Computed values

Pca2_1 HfO2 (101) slab in vacuum (8 cation layers), polar c axis, -3% in-plane biaxial strain, unpassivated, face labels refer to the polarization before relaxation | r2SCAN+rVV10 (remark: this method missed its lab check; the film left that phase as it relaxed, and what it became depends on the search) | expansion (+) or contraction (−) of the 1–2 cation layer spacing relative to bulk (numbering starts at the face the polarization points toward): -0.7 % | expansion (+) or contraction (−) of the 2–3 cation layer spacing relative to bulk (numbering starts at the face the polarization points toward): 8.0 % | expansion (+) or contraction (−) of the 3–4 cation layer spacing relative to bulk (numbering starts at the face the polarization points toward): 8.4 % | expansion (+) or contraction (−) of the 4–5 cation layer spacing relative to bulk (numbering starts at the face the polarization points toward): 6.0 % | expansion (+) or contraction (−) of the 5–6 cation layer spacing relative to bulk (numbering starts at the face the polarization points toward): 8.4 % | expansion (+) or contraction (−) of the 6–7 cation layer spacing relative to bulk (numbering starts at the face the polarization points toward): 8.1 %
a free-standing (110) film of 8 cation layers cut from polar orthorhombic (Pca21) ZrO2, polar axis c, at +1.5% biaxial strain, bare | r2SCAN+rVV10 (remark: this method missed its lab check) | percentage change from bulk in the separation of cation layers 1 and 2 (labelled from the surface inwards, mean of upper and lower faces): -18.9 % | percentage change from bulk in the separation of cation layers 2 and 3 (labelled from the surface inwards, mean of upper and lower faces): 8.8 % | percentage change from bulk in the separation of cation layers 3 and 4 (labelled from the surface inwards, mean of upper and lower faces): -6.8 % | percentage change from bulk in the separation of cation layers 4 and 5 (labelled from the surface inwards, mean of upper and lower faces): 4.0 %